DFT results

| Formula | Case | Theory | Remark | Quadrupole coupling C_Q of ¹⁷O [MHz] |
|---|---|---|---|---|
| a-InGaZnO4 | O atom (bonded to 3 In and 1 Zn at 1.91 to 2.29 Å), non-defective cell, melt-quench realization 6 | LAK on r²SCAN geometries | such values missed their lab check; a learned potential made the glass | -1.90 |